First-principles data

| compound | case | functional | remark | bond length of the newly formed Ga–I bond in the product state [angstrom] |
|---|---|---|---|---|
| GaAs(110), with one OH on each top Ga and one H on each top As | etch step *Ga + *OH + HI(g) → *Ga-I + H2O(g) (HI turning OH into H2O), in-plane supercell area: 1.35 nm2 | r²SCAN+rVV10 | the surface is metastable, as it has a lower form | 2.56 |